{"formula": "*CH3CH2OH + *Cl → *CH3CH2O + *HCl on Co(0001)", "xc": "r2SCAN+rVV10//rev-vdW-DF2", "remark": "the same calculation in rev-vdW-DF2 missed its lab check", "activation energy relative to the separately adsorbed reactants [eV]": 1.13}
{"formula": "the reaction Rh(chd)* + O* → Rh* + cyclo[CH(O)CH2CH2CHCHCH]* on Rh(111)", "case": "chd: 1,3-cyclohexadiene", "xc": "optB88-vdW//rev-vdW-DF2", "remark": "the same calculation in rev-vdW-DF2 missed its lab check; the saddle is only one stage's, and another may be higher; DFT didn't follow the whole path", "activation energy relative to the separately adsorbed reactants [eV]": 1.69}
{"formula": "reaction Ru(acac)* + H* → Ru* + Hacac* on Ru(0001)", "case": "Hacac: acetylacetone (enol), acac: acetylacetonate", "xc": "optB88-vdW//rev-vdW-DF2", "remark": "the same calculation in rev-vdW-DF2 missed its lab check", "activation energy relative to the separately adsorbed reactants [eV]": 1.82}
{"formula": "reaction Ti(CH3CH(CH3)O)* + H* → Ti* + CH3CH(CH3)OH* on Al-terminated Al3Ti(110)", "xc": "r2SCAN+rVV10//rev-vdW-DF2", "remark": "the same calculation in rev-vdW-DF2 missed its lab check; only an estimate, as no saddle converged", "activation energy relative to the separately adsorbed reactants [eV]": 2.32}
{"formula": "the reaction H2O* + I* → HI* + OH* on Si-terminated Mo3Si(110)", "xc": "RPBE//rev-vdW-DF2", "activation energy relative to the separately adsorbed reactants [eV]": 0.91}
{"formula": "reaction AlH(CH3)2* + TaCl5* → AlH(CH3)2Cl* + TaCl4* on the Al-terminated Al3Ta(110) surface", "xc": "r2SCAN+rVV10//rev-vdW-DF2", "remark": "the same calculation in rev-vdW-DF2 missed its lab check", "activation energy relative to the separately adsorbed reactants [eV]": 0.51}
{"formula": "reaction MoH2(EtCp)2* + O* → MoH2(EtCp)* + cyclo[C(CH2CH3)(O)CHCHCHCH]* on Mo(110)", "xc": "rev-vdW-DF2", "remark": "this method missed its lab check; the saddle is only one stage's, and another may be higher; the barrier may be too low, as DFT didn't follow the whole path; DFT didn't follow the whole path", "activation energy relative to the separately adsorbed reactants [eV]": 1.97}
{"formula": "step in which surface-bound Al(N(CH3)2)2 and RhCl3 react to leave Al(N(CH3)2)2Cl and RhCl2 bound to the (110) face of RhAl terminated by aluminum and rhodium", "xc": "rev-vdW-DF2", "remark": "this method missed its lab check; the path may rise further; only an estimate, as no saddle converged", "activation energy relative to the separately adsorbed reactants [eV]": 0.25}
{"formula": "*HCOOH + *F → *HCOO + *HF on W(110)", "xc": "rev-vdW-DF2", "remark": "this method missed its lab check; the top lies below the separated reactants or products", "activation energy relative to the separately adsorbed reactants [eV]": 0.32}
{"formula": "*CH2CH + *O → *C2H2 + *OH on Cu(111)", "xc": "rev-vdW-DF2", "remark": "this method missed its lab check", "activation energy relative to the separately adsorbed reactants [eV]": 0.85}
{"formula": "surface step W(OH)* + H* → W* + H2O* over Si-terminated WSi2(112) (tetragonal phase)", "xc": "optB88-vdW//rev-vdW-DF2", "remark": "the same calculation in rev-vdW-DF2 missed its lab check; the saddle is only one stage's, and another may be higher; DFT didn't follow the whole path", "activation energy relative to the separately adsorbed reactants [eV]": 2.51}
{"formula": "AlH(CH3)2Cl* + NiCl* -> AlH(CH3)Cl* + Ni(CH3)Cl* on Al/Ni-terminated NiAl (110)", "xc": "optB88-vdW//rev-vdW-DF2", "remark": "the same calculation in rev-vdW-DF2 missed its lab check; the path may rise further; only an estimate, as no saddle converged", "activation energy relative to the separately adsorbed reactants [eV]": 0.43}
{"formula": "reaction of adsorbed NbF2 with adsorbed H to form adsorbed NbF and adsorbed HF on the Si-terminated (10-12) facet of NbSi2", "xc": "rev-vdW-DF2", "remark": "this method missed its lab check; the surface itself rearranges; the saddle is only one stage's, and another may be higher; DFT didn't follow the whole path; the saddle is mainly another motion than the bond's breaking", "activation energy relative to the separately adsorbed reactants [eV]": 1.39}
{"formula": "the reaction NH3* + O* → NH2* + OH* on N-terminated ε-TaN(10-11)", "xc": "optB88-vdW//rev-vdW-DF2", "remark": "the same calculation in rev-vdW-DF2 missed its lab check", "activation energy relative to the separately adsorbed reactants [eV]": 0.90}
{"formula": "the reaction Ir(hfac)(CO)2* + O* → Ir(hfac)(CO)* + CO2* on Ir(111)", "case": "hfac: hexafluoroacetylacetonate", "xc": "r2SCAN+rVV10//rev-vdW-DF2", "remark": "the same calculation in rev-vdW-DF2 missed its lab check", "activation energy relative to the separately adsorbed reactants [eV]": 1.59}
{"formula": "elementary step NH2* + O* → NH* + OH* on hexagonal MoSi2(10-11) with Si termination", "xc": "optB88-vdW//rev-vdW-DF2", "remark": "the same calculation in rev-vdW-DF2 missed its lab check", "activation energy relative to the separately adsorbed reactants [eV]": 1.09}
{"formula": "the reaction H2* + Cl* → HCl* + H* on Si-terminated C54-TiSi2(111)", "xc": "rev-vdW-DF2", "remark": "this method missed its lab check; DFT didn't follow the whole path", "activation energy relative to the separately adsorbed reactants [eV]": 0.92}
{"formula": "the reaction H2* + Cl* → HCl* + H* on Si-terminated TiSi(210) (axes b < c < a)", "xc": "rev-vdW-DF2", "remark": "this method missed its lab check", "activation energy relative to the separately adsorbed reactants [eV]": 1.37}
{"formula": "formation of CH3CH(CH3)CH3* and ScBr2* from Sc(CH3CH(CH2)CH3)Br2* and H* on the Al/Sc-terminated (111) facet of Al3Sc", "xc": "optB88-vdW//rev-vdW-DF2", "remark": "the same calculation in rev-vdW-DF2 missed its lab check; the saddle is only one stage's, and another may be higher; DFT didn't follow the whole path", "activation energy relative to the separately adsorbed reactants [eV]": 0.78}
{"formula": "reaction AlCl3* + CuI* → AlCl3I* + Cu* on the Al-terminated θ-CuAl2(001) surface", "xc": "rev-vdW-DF2", "remark": "this method missed its lab check", "activation energy relative to the separately adsorbed reactants [eV]": 0.77}
{"formula": "the reaction CH3CH(CH2)NCHCNC(CH2)CH2* + O* → CH3CH(CH)NCHCNC(CH2)CH2* + OH* on Ni(111)", "xc": "r2SCAN+rVV10//rev-vdW-DF2", "remark": "the same calculation in rev-vdW-DF2 missed its lab check; its magnetic state may differ from rev-vdW-DF2's", "activation energy relative to the separately adsorbed reactants [eV]": 0.93}
{"formula": "reaction Ir(acac)* + H* → Ir* + Hacac* on Si-terminated IrSi(011) (axes b < a < c)", "case": "Hacac: acetylacetone (enol), acac: acetylacetonate", "xc": "r2SCAN+rVV10//rev-vdW-DF2", "remark": "the same calculation in rev-vdW-DF2 missed its lab check", "activation energy relative to the separately adsorbed reactants [eV]": 1.81}